(101) surface of α-cristobalite SiO₂ with 4.9 Q³ silanols per nm², reaction O-Pd(acac)* + N2H4 → O-Pd(NHNH2)* + Hacac (co-reactant's ligand exchange; following O-H* + Pd(acac)2 → O-Pd(acac)* + Hacac; the grafted Pd is bonded to one O and one OH of the surface), cell area 1.63 nm²; r²SCAN+rVV10 (remark: includes a rearrangement of the surface); ΔE_ZPE for reactant adsorption before reaction 0.13 eV